Computed values

1. CePuCl6 (P-6): r2SCAN+U electron effective mass along the c axis 5.7 m0
2. hexagonal indium manganite (#185): r2SCAN+U in-plane electron effective mass m*ab 0.62 m0, electron effective mass along the c axis 3.1 m0
3. AuRb3Si4 (#59): r2SCAN electron effective mass along the c axis 0.36 m0, conduction-band effective mass along a 0.65 m0, me*[010] 1.2 m0
4. Cs4Os2OCl10 (Pbca): r2SCAN+rVV10 me*[010] 18 m0, conduction-band effective mass along a 21 m0
5. C12N2F10 (#15): r2SCAN+rVV10 electron effective mass at 4° from [10−1] 0.90 m0, me*[010] 12 m0, effective mass of electrons at an angle of 30° to the normal of the ab plane 12 m0
6. WMnCa2O6 (#146): r2SCAN+U in-plane electron effective mass m*ab 5.8 m0, electron effective mass along the c axis 7.1 m0
7. Nb6Ba11S28 (#1): r2SCAN+rVV10 electron effective mass along a direction 4° from [100] 0.60 m0, effective mass of electrons at an angle of 3° to the crystallographic b axis 0.83 m0, effective mass of electrons at an angle of 2° to the normal of the ab plane 2.2 m0
8. C13H11Cl2N2Sb (#11): r2SCAN+rVV10 me*[010] 1.5 m0, electron mass 12° off the c-axis 5.5 m0, effective mass of electrons at an angle of 12° to the normal of the (100) plane 8.9 m0
9. Na2HgC2O6 (#148): r2SCAN in-plane electron effective mass m*ab 0.59 m0, electron effective mass along the c axis 1.2 m0
10. EuAl2As2O7 (R32): r2SCAN in-plane electron effective mass m*ab 0.97 m0, electron effective mass along the c axis 9.7 m0
11. CuN4O10 (#11): r2SCAN+rVV10 me*[010] 12 m0
12. GdKTe4 (#125): r2SCAN+rVV10 in-plane electron effective mass m*ab 0.51 m0, electron effective mass along the c axis 9.0 m0
13. VNbS4 (#6): r2SCAN+rVV10 me*[010] 3.0 m0, effective mass of electrons at an angle of 8° to the normal of the (100) plane 3.8 m0, electron mass 8° off the c-axis 24 m0
14. CoS6F2 (#2): r2SCAN+rVV10 effective mass of electrons at an angle of 20° to the crystallographic b axis 8.4 m0, effective mass of electrons at an angle of 10° to the normal of the ab plane 37 m0
15. Cs2MgCl4 (Pnma): r2SCAN+rVV10 electron effective mass along the c axis 0.41 m0, me*[010] 0.42 m0, conduction-band effective mass along a 0.44 m0
16. Cd2CuCs3F9 (#12): r2SCAN me*[010] 4.2 m0, electron effective mass at 18° from [101] 11 m0
17. C5H6N2S (#15): r2SCAN+rVV10 electron effective mass at 21° from [101] 3.6 m0, me*[010] 15 m0, electron effective mass at 8° from [10−1] 32 m0
18. Rb3BAsP (#9): r2SCAN+rVV10 electron mass 7° off the c-axis 0.51 m0, effective mass of electrons at an angle of 7° to the normal of the (100) plane 0.58 m0, me*[010] 0.68 m0
19. phenakite-type lithium zinc phosphate: r2SCAN in-plane electron effective mass m*ab 0.54 m0, electron effective mass along the c axis 0.53 m0
20. Cu6TeSe2 (#15): r2SCAN electron mass 12° off the c-axis 0.21 m0, effective mass of electrons at an angle of 12° to the normal of the (100) plane 0.31 m0, me*[010] 0.35 m0
21. titanium trichloride (#12): r2SCAN+U+rVV10 effective mass of electrons at an angle of 21° to the normal of the (100) plane 6.0 m0, electron mass 21° off the c-axis 18 m0
22. Tl2Cs2Se3 (#12): r2SCAN+rVV10 me*[010] 0.29 m0, effective mass of electrons at an angle of 16° to the normal of the (100) plane 0.47 m0, electron mass 16° off the c-axis 1.9 m0
23. lutetium molybdate (#113): r2SCAN in-plane electron effective mass m*ab 2.3 m0, electron effective mass along the c axis 1.7 m0
24. ordered BeSnAs1.5P0.5 (#5): r2SCAN electron mass 2° off the c-axis 0.24 m0, me*[010] 0.25 m0, effective mass of electrons at an angle of 2° to the normal of the (100) plane 1.5 m0